Simulation summary

orthorhombic Ni2Ge(010) slab (space group Pnma, no. 62), film thickness 5.8 Å by r2SCAN → DOS near EF (about ±0.2 eV) 0.713 states/eV per atom
tetragonal Li2SrGeS4 (space group I-42m, no. 121), substitutional antimony on the germanium site, +0.8% (001) epitaxial strain, dopant fraction 1/4 by LDA → substitution energy E_sub 1.97 eV
tetragonal Pt8Si3Ge (space group I4/mmm, no. 139) by PBE → DOS near EF (about ±0.4 eV) 0.269 states/eV per atom
Janus SnSSe (space group P3m1, no. 156), free-standing 2D crystal, 5-layer slab by PBE+D3(BJ) → average distance from each atom to its closest neighbor 2.639 Å, thickness t measured between outermost atomic centres 26.78 Å, mean layer spacing 5.926 Å